bare Cu(111) surface versus the β-Si₃N₄(0001) surface with 6.0 OH per nm² and 6.0 NH per nm², initial uptake of HfCl4 after the inhibitor acetylacetone (enol) (100 Pa; a layer with a one-molecule gap in each cell wherever it stays), precursor pressure of 10 Pa
functional: transition-state theory on optB88-vdW//r²SCAN+rVV10 (no better than guessing on published processes)
remark: r2SCAN+rVV10 missed its lab check on sticking probabilities; first steps on ideal surfaces, not a film's selectivity; the limits are for a further step that takes 1 s or no time; the slab has a lower form; this approach missed its lab check on selectivity; uptake on Cu(111) may be too high; uptake on hydroxylated Si3N4 may be too low
lower limit of log10 of the uptake rate on Cu(111) over that on hydroxylated Si3N4 (150 °C): -8.1
lower limit of log10 of the uptake rate on Cu(111) over that on hydroxylated Si3N4 (250 °C): -9.6
lower limit of log10 of the uptake rate on Cu(111) over that on hydroxylated Si3N4 (350 °C): -4.6
upper limit of log10 of the uptake rate on Cu(111) over that on hydroxylated Si3N4 (150 °C): 6.5
upper limit of log10 of the uptake rate on Cu(111) over that on hydroxylated Si3N4 (250 °C): 6.2
upper limit of log10 of the uptake rate on Cu(111) over that on hydroxylated Si3N4 (350 °C): 6.0